Compound  System  Theory  Remark  Result
non-crystalline SiO₂ with 4.1 surface OH groups per square nanometer  reaction [C5H9O2]* + MoCl5 → Cl* + [C5H9O2]MoCl4 at a full inhibitor layer of pivalic acid (bound by tBuCOOH + OH* → C5H9O2* + H2O; 2.8 per nm²), surface cell area 1.45 nm²  r2SCAN+rVV10  not checked against measurements; an unconfirmed saddle; one patch of a glass that a learned potential made; the slab has a lower form  transition-state energy (relative to the separated reactants) 0.12 eV; activation barrier (from the adsorbed state) 1.05 eV
bare Cu(111) slab  reaction [C4H10O3P]* + HfCl4 → Cl* + [C4H10O3P]HfCl3* at a full inhibitor layer of butylphosphonic acid (bound by BuPO3H2 → PC4H10O3* + ½ H2; 5.4 per nm²), surface cell area 1.48 nm²  optB88-vdW//r2SCAN+rVV10  not checked against measurements; a higher saddle may lie on the way; an inhibitor lifts off the surface, over an unknown barrier; includes a rearrangement of the surface; the top may be a constrained point on the way into the layer  transition-state energy (relative to the separated reactants) 0.66 eV
amorphous Si₃N₄ with surface densities of 4.3 NH₂ and 4.3 NH per nm²  reaction [C5H7O2]* + Ru(EtCp)(dmpd) → dmpd* + [C5H7O2]Ru(EtCp) (Ru(EtCp)(dmpd) = (2,4-dimethylpentadienyl)(ethylcyclopentadienyl)ruthenium) at a full inhibitor layer of acetylacetone (enol) (bound by Hacac + NH2* → C5H7O2* + NH3; 3.4 per nm²), surface cell area 1.16 nm²  HSE06-D3(BJ)//r2SCAN+rVV10  not checked against measurements; a structure isn't fully relaxed; from a constrained structure, not a true saddle; its edge-sharing tetrahedra may be unusually reactive; one patch of a glass that a learned potential made; the slab has a lower form  transition-state energy (relative to the separated reactants) 7.80 eV; activation barrier (from the adsorbed state) 8.55 eV
non-crystalline HfO₂ with 6.7 surface OH groups per square nanometer  reaction O-[C3H9Si]* + Hf(MeCp)2Me2 → O-Hf(MeCp)2Me* + [C3H9Si]Me (Hf(MeCp)2Me2 = dimethylbis(methylcyclopentadienyl)hafnium) at a full inhibitor layer of (dimethylamino)trimethylsilane (bound by SiMe3(NMe2) + H* → SiC3H9* + C2H7N; 2.5 per nm²), less one molecule per cell,, surface cell area 1.19 nm²  rev-vdW-DF2//r2SCAN+rVV10  not checked against measurements; a higher saddle may lie on the way; an unconfirmed saddle; one patch of a glass that a learned potential made  transition-state energy (relative to the separated reactants) 2.48 eV; activation barrier (from the adsorbed state) 3.37 eV